Calculated properties

MACE-MPA-0 (machine-learned potential) predicts that orthorhombic Rb2InBi (Cmcm) (in the unit cell of Rb2AuBi) (remark: without LO-TO splitting) has a highest-frequency Γ mode without LO–TO splitting of 111 cm^-1.